DFT results

## MgO (space group Fm-3m, no. 225), As_Mg, net charge +3 e
PBEsol results
isotropic on-site force constant of As: 33.9 eV/Å²

## zinc-blende GaP (space group F-43m), As on P's site, neutral
r²SCAN results
isotropic on-site force constant of As: 12.7 eV/Å²

## C (space group Fd-3m), interstitial As, charge +2, 1 unpaired electron
r²SCAN results
on-site force constant of As along the softest direction: 44.1 eV/Å²
As self-force constant in the principal direction of intermediate stiffness: 53.1 eV/Å²
maximum principal value of the onsite force-constant tensor Φii of the arsenic atom: 55.7 eV/Å²

## c-BN, As_i, net charge +3 e
HSE06 results
on-site force constant of As along the softest direction: 46.2 eV/Å²
As self-force constant in the principal direction of intermediate stiffness: 53.4 eV/Å²
maximum principal value of the onsite force-constant tensor Φii of the arsenic atom: 53.4 eV/Å²

## 4H-SiC (space group P6_3mc, no. 186), As_Si, polytype 4H, cubic (k) Si lattice site, charge state q = +1
r²SCAN results
on-site force constant of As along the softest direction: 28.8 eV/Å²
As self-force constant in the principal direction of intermediate stiffness: 29.2 eV/Å²
maximum principal value of the onsite force-constant tensor Φii of the arsenic atom: 29.2 eV/Å²

## 2H-AlN, As_Al, net charge +2 e
HSE06 results
on-site force constant of As along the softest direction: 35.5 eV/Å²
As self-force constant in the principal direction of intermediate stiffness: 37.8 eV/Å²
maximum principal value of the onsite force-constant tensor Φii of the arsenic atom: 37.8 eV/Å²

## wurtzite GaN, As_N, q = +1, 1 unpaired spin
r²SCAN results
remark: rough, as its electronic state depends on the k-points; sensitive to a small gap between the defect's levels
on-site force constant of As along the softest direction: 14.8 eV/Å²
As self-force constant in the principal direction of intermediate stiffness: 18.3 eV/Å²
maximum principal value of the onsite force-constant tensor Φii of the arsenic atom: 20.6 eV/Å²

## zinc-blende BP (space group F-43m), As on B's site, charge +2
r²SCAN results
isotropic on-site force constant of As: 22.1 eV/Å²